Calculations on a PKA on the N sublattice of silicon nitride (182-atom β-Si₃N₄ supercell at 0 K, primary knock-on atom on a threefold axis with 3 Si nearest neighbours, launched roughly 3° off [112̄0], 22° from head-on with one of them, on a line missing the N atom 4.8 Å ahead by 0.2 Å) with r²SCAN molecular dynamics yield a greatest distance of the primary recoil atom from its original site for an initial kinetic energy of 11.9 eV of 0.69 angstrom, a greatest distance of the primary recoil atom from its original site for an initial kinetic energy of 17.2 eV of 0.92 angstrom, a greatest distance of the primary recoil atom from its original site for an initial kinetic energy of 20.6 eV of 1.13 angstrom, a greatest distance of the primary recoil atom from its original site for an initial kinetic energy of 24.8 eV of 2.56 angstrom, a greatest distance of the primary recoil atom from its original site for an initial kinetic energy of 29.7 eV of 2.86 angstrom and a greatest distance of the primary recoil atom from its original site for an initial kinetic energy of 32.6 eV of 2.70 angstrom. Calculations on a recoiling Si atom in Si (space group Fd-3m) (bonded to 4 Si, 144-atom cell at 0 K, kicked along [1 0.47 0.85], 16° from pointing at a bonded neighbour, on a line that passes 0.7 Å from the Si atom 2.3 Å ahead) with r²SCAN molecular dynamics yield a greatest distance of the primary recoil atom from its original site for an initial kinetic energy of 6.91 eV of 0.82 angstrom, a greatest distance of the primary recoil atom from its original site for an initial kinetic energy of 8.29 eV of 0.89 angstrom, a greatest distance of the primary recoil atom from its original site for an initial kinetic energy of 9.95 eV of 1.00 angstrom, a greatest distance of the primary recoil atom from its original site for an initial kinetic energy of 11.9 eV of 1.23 angstrom, a greatest distance of the primary recoil atom from its original site for an initial kinetic energy of 13.1 eV of 1.44 angstrom and a greatest distance of the primary recoil atom from its original site for an initial kinetic energy of 14.3 eV of 1.71 angstrom.